Simulation summary

r²SCAN+rVV10 with HSE06 band edges gives Mn on Ga's site in GaAlSb2 (space group P-4m2) (an ordered alloy, in the growth that favours it most, with chemical potentials relative to the elements of -0.43 eV for Mn and -0.24 eV for Ga) (remark: not checked against measurements) an E_form at the VBM (q = 0) of 1.20 eV, an E_form at the VBM (q = -1) of 1.29 eV and an energy of defect formation with the Fermi level at the gap centre of 0.74 eV.

rev-vdW-DF2 predicts that a bilayer of GaSe-type GaInSe2 (Se-Ga-In-Se from the bottom) midway between AbbA BaaB and AbbA CbbC stacking (sites lettered from the bottom, anions in capitals) (remark: not checked against measurements) has an out-of-plane potential difference (top minus bottom, in vacuum) of -366.0 mV.

DFT-r2SCAN gives a free-standing 0.68 nm thick (11-20) film of Ru (space group P63/mmc) (5 atomic layers, with 5 O atoms/nm² adsorbed in an ordered layer on the top face) (remark: magnetic here, unlike the bulk, perhaps spuriously; functionals differ widely on its moments) a maximum atomic magnetic moment of 1.02 μB, a min. on-site moment μ_min (negative if antiparallel to μ_max) of -0.62 μB and a Σμ_i over all atoms in the 11-atom cell of 0.71 μB.

DFT-r2SCAN gives Li on Ga's site next to Zn on Ga's site in wurtzite GaN (space group P63mc) (in its lowest form at each charge) (remark: the pair may not be bound; its two charges lie on unlike sites or axes; not checked against measurements) a (-/2-) CTL above the VBM of 0.66 eV, a pressure coefficient of the (-1/-2) charge transition level with respect to the valence band edge of 1 meV/GPa and a pressure coefficient of the energy separation from the (-1/-2) level up to the CBM of 35 meV/GPa.

ωB97M-V/C-PCM//B3LYP-D4 predicts that the splitting of the Si–N linkage of Si(OH)F2-NHSiH3 (a molecular model of silicon nitride) by a pair of HF molecules in aqueous media (3 further explicit waters, etchant at 1 mol/L, its parts already together, associative path) (remark: this method missed its lab check) has a G_rel of the reactant complex (RC) at 25 °C, with the infinitely separated reactants set to zero of 33.6 kJ mol⁻¹, a Gibbs energy of activation for TS1 measured from the separated reactants (Si-F formation and H transfer, 25 °C) of 49.9 kJ mol⁻¹, a Gibbs free energy of the first intermediate (adduct) relative to the separated reactants at 25 °C of 23.0 kJ mol⁻¹, a relative free energy of the second transition structure (H transfer) at 25 °C, with the sum of the isolated reactants set to zero of 23.8 kJ mol⁻¹, a G_rel of intermediate 2 (adduct, 25 °C, reference: reactants at infinite separation) of -9.7 kJ mol⁻¹ and a free energy of the product complex with respect to the isolated reactants at 25 °C of -66.1 kJ mol⁻¹.

rev-vdW-DF2 gives gaseous La(C13H28N3)3 (C13H28N3 has SMILES CC(C)N=C([N-]C(C)C)N(C(C)C)C(C)C) (from the crystal with space group P21/c, 4 formula units per primitive cell, hypothetical packing copied from the Ce analogue) a dipole moment magnitude of 0.72 D and a mean La–N bond distance of 2.528 Å.

DFT-PBEsol gives an individual nickel atom adsorbed on the (111) surface of aluminum under an equibiaxial compressive strain of 3% (remark: not checked against measurements) an Ed (hopping, easiest direction) of 0.084 eV and an adatom–surface atom exchange barrier, Eex of 0.473 eV.

DFT-r2SCAN predicts that trigonal lanthanum oxide (La2O3) (space group P-3m1, trigonal) (A-type structure, in tension along [2-1-10], other stresses relaxed) (remark: past the first instability in r2SCAN) has a volumetric strain at a tensile strain of 7.5% of 2.2 %, a volumetric strain at a tensile strain of 10% of 3.3 %, a volumetric strain at a tensile strain of 12.5% of 4.4 %, a volumetric strain at a tensile strain of 15% of 5.7 %, a volumetric strain at a tensile strain of 17.5% of 7.0 % and a volumetric strain at a tensile strain of 20% of 8.3 %.

PBE0-D3(BJ)/SMD//B3LYP-D4 with 12 explicit outer waters predicts that the dissociation of [Ru(NO3)2(H2O)4]⁺ into [Ru(NO3)2(OH)(H2O)3] and H⁺ in aqueous solution (ligand, in any protonation state: nitrate) (remark: the same calculation in ωB97M-V/SMD missed its lab check; the method's mean absolute error on like measurements is 2.2 log units) has an ionisation constant pKa at 25 °C of 1.1.

DD-PBE0 on HSE06 geometries gives Lu on Hf's site next to Sn on Hf's site in monoclinic HfO2 (space group P21/c) (charge 0, spin 1/2, about C1 symmetry, nucleus: O with 3 Hf at 2.04 to 2.13 Å, 2.79 Å from the atom with the most spin) an a_iso(¹⁷O) of -2.94 MHz, a ¹⁷O anisotropic hfi parameter (A∥ − a)/2 of -3.76 MHz, a quadrupolar coupling constant χ of oxygen-17 of 0.75 MHz and a spin density integrated over the atom's Voronoi cell of 0.020 electrons.

r²SCAN + Landauer transport predicts that the [1-210](10-16) symmetric tilt GB (tilt axis, then GB plane) in hcp Zr (remark: this method missed its lab check; the boundary changed form in its last relaxation) has a RA product of 2.56 fΩ m², an electron reflection coefficient R (mean) of 60.3 % and a conductance per area from the Landauer formula of 0.2357 ×10¹⁵ S/m².

DFT-PBEsol gives Ca,Ta-codoped polar orthorhombic HfO2 (Pca2₁) with 6.25% Ca and 12.5% Ta on the cation sites (stress-free, one quasi-random Hf26Ta4Ca2O64 cell, uniform polarization reversal with oxygen crossing the cation planes, through Pbcm) (remark: not checked against measurements) an activation barrier for ferroelectric switching of 155.4 meV per formula unit, a ΔE between final and initial polarization states, E_final − E_initial, with dopants kept on their original sites of 2.6 meV per formula unit and a spontaneous polarization Ps (half the switched charge along c) of 68.6 μC/cm².

transition-state theory with Eckart tunneling on ωB97M-V//ωB97X-D3(BJ) predicts that the gas-phase formation of BCl2NHC(CH3)3 and HCl from BCl3 and (CH3)3CNH2 by protonolysis (remark: this method missed its lab check on rates) has a log10 of the ratio of reaction rate to collision rate at 100 °C in the high-pressure limit of -5.9, a log10 of the ratio of reaction rate to collision rate at 200 °C in the high-pressure limit of -5.8, a log10 of the ratio of reaction rate to collision rate at 300 °C in the high-pressure limit of -5.8 and a log10 of the ratio of reaction rate to collision rate at 400 °C in the high-pressure limit of -5.7.

RPBE on r²SCAN geometries gives Ge migration by the vacancy mechanism in NbN (space group P-6m2) (on N's site, paired with a vacancy of N) (remark: not checked against measurements; a structure wasn't relaxed in its final electronic state) a solute–vacancy binding energy (positive = attractive) of 0.34 eV.

DFT-HSE06 predicts that Na on C's site in C (space group Fd-3m) (net spin 1 μB at charge -2 and 0 μB at charge -3) (remark: an unsure charge correction; such values missed their lab check) has a Franck–Condon relaxation energy in charge state -2 after a vertical transition from charge state -3 of 0.11 eV, a Huang–Rhys factor in charge state -2, starting from the geometry of charge state -3 of 2.4, a 1D effective phonon energy ħΩ, charge -2, -2/-3 CCD of 43 meV, a Franck–Condon relaxation energy in charge state -3 after a vertical transition from charge state -2 of 0.11 eV, a Huang–Rhys factor in charge state -3, starting from the geometry of charge state -2 of 2.6 and a 1D effective phonon energy ħΩ, charge -3, -2/-3 CCD of 43 meV.

PBEsol on HSE06 geometries gives the W-N pair (WHf–NO) in ordered Hf0.5Zr0.5O2 (space group Pc, monoclinic) (polar orthorhombic phase, Hf and Zr in alternate (001) planes, charge -1, spin 1, on the O site with 2 Hf and 2 Zr at a mean 2.19 Å, about C1 symmetry, nucleus: Zr with 6 O at 2.07 to 2.27 Å and 1 N at 2.09 Å, 3.4 Å from the atom with the most spin) a spin density integrated over the atom's Voronoi cell of 0.018 electrons.

PBEsol ΔSCF on r²SCAN+rVV10 geometries gives a surface O atom (bonded to H and Zn, and to In of the adsorbate; 0.4 Å above the adsorbate-free surface's top heavy atom) beside the adsorbed product of the step O-H* + O-InMe2* → (O)2InMe* + CH4 (earlier: InMe3 binds at O-H and loses Me as CH4) on hydroxylated wurtzite ZnO(0001), with 5.6 bridging OH per nm² (coverage 0.92 per nm²) (remark: its lab check passed, but had no case like this; the slab has an unscreened polarization field; the slab's own field lowers the top's lines by roughly 0.2 eV against the substrate's; the product may have lower forms) an O 1s binding energy (referenced to the vacuum level of the adsorbate-free surface, calibrated to one measured line) of 534.61 eV and an O 1s relative binding energy (substrate line set to zero) of 1.09 eV.

DFT-r2SCAN predicts that a freestanding 1.43-nm-thick (001)-oriented thin film of tetragonal Ru2Al3 (space group I4/mmm, tetragonal) (10 atomic layers, both faces Al-terminated and cut 1.26 Å above the next Ru layer, 300 K, current along [010]) (remark: not checked against measurements) has a width-normalized ballistic conductance of 9.09 G₀/nm, a ballistic conductance normalised to cross-sectional area of 0.493 ×10¹⁵ S/m², a ballistic G/A as a fraction of the bulk value of 1.01 and a conductivity ratio σ/σ_bulk assuming equal, constant relaxation times of 1.10.

rev-vdW-DF2//r²SCAN+rVV10 gives the reaction Sn* + GeCl4(g) → [1 Ge in Sn's place]* + SnCl4(g) at a top Sn atom (originally bonded to 5 O) on bare rutile SnO2(110) (1.29 nm² cell) (remark: not checked against measurements; sensitive to the slab's thickness) a reaction energy for the conversion step of 0.05 eV.

transition-state theory with Eckart tunneling on ωB97M-V//ωB97X-D3(BJ) predicts that the gas-phase formation of Hf(CH3O)2I2 and CH3OH from Hf(CH3O)3I and HI by protonolysis (remark: this method missed its lab check on rates) has a log10 of the ratio of reaction rate to collision rate at 100 °C in the high-pressure limit of -4.9, a log10 of the ratio of reaction rate to collision rate at 200 °C in the high-pressure limit of -4.8, a log10 of the ratio of reaction rate to collision rate at 300 °C in the high-pressure limit of -4.8 and a log10 of the ratio of reaction rate to collision rate at 400 °C in the high-pressure limit of -4.7.

PW6B95-D3(BJ)//ωB97X-D3(BJ) predicts that the gas-phase silylation TaH3Cp2 + SiH4 → TaH3(SiH3)Cp + CpH (remark: not checked against measurements; the saddle lies below the separated products) has a H(TS) − H(separated reactants) at 298 K on the singlet (S = 0) surface of 191.3 kJ mol⁻¹.

r²SCAN+rVV10//rev-vdW-DF2 gives the surface reaction SiH3SiH* → SiH3* + SiH* on tetragonal MoSi2(110) (Mo/Si termination) (remark: not checked against measurements) a reaction energy relative to isolated adsorbed species, without coadsorbate interactions of 0.12 eV.

DFT-HSE06 predicts that H interstitial in amorphous In-Si-Zn-O (In:Si:Zn = 3:1:2) (Fermi level at the conduction band minimum, against ½H2) (remark: a learned potential made the glass; not checked against measurements) has a std. dev. over samples of E_f at the most stable site, charge +1 of 0.11 eV and a s.d. across samples of the lowest-energy-site defect formation energy (charge state -1, hydride-only data for charge state -1) of 0.24 eV.

RPBE//rev-vdW-DF2 predicts that the dissociation of adsorbed (CH3)3CNH2 into adsorbed CH3C(CH2)(CH3)NH2 and H on the Rh(111) surface precovered with 1.9 MeCp ligands per nm² (1.57 nm² cell) (remark: the reactant is unbound in this method, so this means little) has a barrier height from the adsorbed reactant to the transition state of 1.17 eV.

HSE06 on r²SCAN+rVV10 geometries predicts that Zr-doped layered hexagonal ZnO with charge-compensating cation vacancies (Zr on 2.08%, vacancies on 2.08% of cation sites), layers held flat (stress-free, one quasi-random Zn46ZrO48 cell) (remark: not checked against measurements) has a VBM position with the wurtzite VBM as zero, anion-aligned of -0.30 eV and a CBM relative to wurtzite CBM (aligned at the anions) of 0.05 eV.

r²SCAN on HSE06 geometries gives Li on Al's site next to S on N's site in wurtzite AlN (space group P63mc) (charge +2, spin 3/2, about C3v symmetry, nucleus: Al with 3 N at 1.85 to 1.86 Å and 1 S at 2.27 Å, 3.21 Å from the atom with the most spin, mean of 3 alike) (remark: the ground state is unsure) a quadrupole coupling constant CQ(²⁷Al) of 12.7 MHz and a spin density integrated over the atom's Voronoi cell of 0.010 electrons.

rev-vdW-DF2//r²SCAN+rVV10 gives ZrCl4 adsorbed on low-cristobalite SiO2(101) with a surface OCH3 density of 4.9 nm⁻² (coverage 0.61 per nm², intact) (remark: not checked against measurements; distant slab atoms move, so it may depend on the cell's size) an E_ads (negative for stable adsorption) of -0.75 eV.

rev-vdW-DF2 gives the decomposition of surface-bound MoOCl3 to surface-bound MoOCl2 and Cl on Mo(110) with 14.3 coadsorbed Al atoms per nm² (1.12 nm² cell) (remark: this method missed its lab check on clean surfaces' barriers; it may split as it lands) a barrier height from the adsorbed reactant to the transition state of 0.15 eV.

r²SCAN with HSE06 band edges predicts that Ru at the Bi position (RuBi) in Aurivillius-phase strontium bismuth tantalate (space group Cmc21, orthorhombic) has a ZPL energy for hole capture by the +1 charge state of 1.96 eV, an E_rel (h⁺ capture at q = +1) of 0.76 eV, a mean phonon energy ħω for hole capture at q = +1 of 60 meV, a lower limit on the Huang–Rhys factor for hole capture by a center of charge +1 of 12.8, a classical activation energy for non-radiative capture of a hole by the defect with charge +1 of 0.47 eV and an emission bandwidth at 300 K for hole capture by a center of charge +1 of 0.56 eV.

DFT-r2SCAN gives a Ga atom (bonded to 4 O; 2.94 Å from the defect) at an O vacancy holding one H (charge +1; as H on metal; the missing O was bonded to 3 Ga; nearest metals Ga at 1.7 Å, Ga at 2.0 Å, Ga at 2.3 Å, Ga at 3.3 Å and In at 3.5 Å) in indium gallium oxide (amorphous, 1 In per 1 Ga) (remark: not checked against measurements; a learned potential made the glass; without the cell's charged background, about 0.2 eV higher per unit of positive charge; with the core hole its sign may differ) a Ga 1s BE shift (initial state only) vs. mean Ga BE of the defect-free film of 0.42 eV and an initial-state contribution to the Ga 1s binding energy shift, referenced to the same atom with no defect present of -0.05 eV.

DFT-PBEsol gives In diffusion in bulk Cu (remark: the same calculation in r2SCAN missed its lab check) a relative energy of substitutional In, referenced to the most stable In state there of 0.00 eV and a relative stability of the In_Cu–V_Cu pair (energy above the most stable In state there) of 0.96 eV.

DFT-r2SCAN gives an O atom (bonded to 1 In and 2 Ga; 3.09 Å from the defect) at an O vacancy (charge +2; the missing O was bonded to 1 In and 2 Ga; nearest metals Ga at 2.1 Å, In at 2.1 Å, Ga at 2.2 Å, Ga at 2.6 Å and Ga at 3.4 Å) in indium gallium oxide (amorphous, 1 In per 2 Ga) (remark: not checked against measurements; a learned potential made the glass; without the cell's charged background, about 0.2 eV higher per unit of positive charge; with the core hole its sign may differ) an O 1s BE shift (initial state only) vs. mean O BE of the defect-free film of 0.04 eV and an initial-state contribution to the O 1s binding energy shift, referenced to the same atom with no defect present of -0.05 eV.